Calculated properties

compound  space group  system  method  result
Al<sub>2</sub>NiCoIr<sub>2</sub>Hf<sub>2</sub>  P-4m2, no. 115  uniaxially strained by +2% along [100]  r²SCAN  c lattice constant 6.122 Å; density 12.72 g/cm³; mean distance to the closest neighbouring atom 2.662 Å; minimum first-shell distance around Ni 2.663 Å; distance from Ni to its farthest first-shell neighbor 2.724 Å; mean transverse strain ε<sub>trans</sub> -0.622 %
ordered Mg<sub>0.125</sub>Hg<sub>0.5</sub>Zn<sub>0.375</sub>Se  P3m1, no. 156  in the MgHg<sub>4</sub>Zn<sub>3</sub>S<sub>8</sub> lattice  GAM  computed smallest direct gap 0.520 eV